Computed values

4H-SiC (P63mc, No. 186), B incorporated on the C sublattice complexed with B incorporated on the C sublattice (B_{C}–B_{C}), 4H polytype, charge -1, spin 1/2, on the quasi-cubic site of C and the quasi-cubic site of C, about Cs symmetry, nucleus: B with 4 Si at 1.92 to 1.96 Å, part of the defect and with the most spin, mean of 2 alike by DD-PBE0 on HSE06 geometries => ¹¹B Fermi contact term A_iso 19.7 MHz, axial part b of the boron-11 hyperfine tensor (where A∥ = a + 2b) 16.2 MHz, ¹¹B quadrupolar coupling constant CQ 1.37 MHz, site spin magnetisation (Voronoi-cell integration) 0.225 electrons
h-BN (P63/mmc, No. 194), nitrogen–boron divacancy (V_{N}–V_{B}), at the measured lattice, charge -1, spin 1/2, about C2v symmetry, nucleus: B with 3 N at 1.40 to 1.50 Å, 1.4 Å from the atom with the most spin, mean of 2 alike by HSE06 (remark: in a test radical the isotropic part was over 25% off the all-electron value) => ¹¹B Fermi contact term A_iso 13.1 MHz, axial part b of the boron-11 hyperfine tensor (where A∥ = a + 2b) 5.26 MHz
Si-I, interstitial Cr atom complexed with B at a substitutional site (Cr_{i}–B_{Si}), charge 0, spin 5/2, about C3v symmetry, nucleus: B with 4 Si at 2.07 to 2.17 Å and 1 Cr at 2.25 Å, part of the defect, 2.25 Å from the atom with the most spin by PBEsol on HSE06 geometries => ¹¹B Fermi contact term A_iso -2.56 MHz, axial part b of the boron-11 hyperfine tensor (where A∥ = a + 2b) 0.54 MHz, ¹¹B quadrupolar coupling constant CQ -0.69 MHz, site spin magnetisation (Voronoi-cell integration) 0.104 electrons
α-quartz SiO2 (P3221), B on Si's site next to C on O's site, charge -1, spin 1, about C1 symmetry, nucleus: B with 3 O at 1.47 Å and 1 C at 1.59 Å, part of the defect, 1.59 Å from the atom with the most spin by HSE06 (remark: in a test radical the isotropic part was over 25% off the all-electron value) => ¹¹B Fermi contact term A_iso -19.1 MHz, axial part b of the boron-11 hyperfine tensor (where A∥ = a + 2b) 2.14 MHz
beta-Si3N4, C incorporated on the Si sublattice complexed with B incorporated on the Si sublattice (C_{Si}–B_{Si}), charge +1, spin 1, about Cs symmetry, nucleus: B with 4 N at 1.55 to 1.61 Å, part of the defect, 1.61 Å from the atom with the most spin by r2SCAN on HSE06 geometries (remark: in a test radical the isotropic part was over 25% off the all-electron value) => ¹¹B Fermi contact term A_iso -17.6 MHz, axial part b of the boron-11 hyperfine tensor (where A∥ = a + 2b) 2.39 MHz
α-GaN, Ga vacancy complexed with B incorporated on the Ga sublattice (V_{Ga}–B_{Ga}), charge 0, spin 3/2, about C1 symmetry, nucleus: B with 4 N at 1.60 to 1.66 Å, part of the defect, 1.6 Å from the atom with the most spin by r2SCAN on HSE06 geometries (remark: in a test radical the isotropic part was over 25% off the all-electron value) => ¹¹B Fermi contact term A_iso -8.66 MHz, axial part b of the boron-11 hyperfine tensor (where A∥ = a + 2b) 0.87 MHz
monoclinic HfO2, interstitial B atom (B_{i}), charge 0, spin 1/2, about C1 symmetry, nucleus: B with 2 O at 1.48 to 1.50 Å and 3 Hf at 2.36 to 2.74 Å, part of the defect and with the most spin by DD-PBE0 on HSE06 geometries (remark: this charge is never the stable one) => ¹¹B Fermi contact term A_iso 91.7 MHz, axial part b of the boron-11 hyperfine tensor (where A∥ = a + 2b) 26.9 MHz, ¹¹B quadrupolar coupling constant CQ -2.17 MHz, site spin magnetisation (Voronoi-cell integration) 0.413 electrons
zinc-blende SiGe (F-43m, No. 216), Si vacancy complexed with B incorporated on the Ge sublattice (V_{Si}–B_{Ge}), an ordered alloy, charge -1, spin 1, about C3v symmetry, nucleus: B with 3 Si at 2.04 Å, part of the defect, 4.22 Å from the atom with the most spin by r2SCAN on HSE06 geometries (remark: the ground state is unsure; in a test radical the isotropic part was over 25% off the all-electron value) => ¹¹B Fermi contact term A_iso 0.00 MHz, axial part b of the boron-11 hyperfine tensor (where A∥ = a + 2b) -0.36 MHz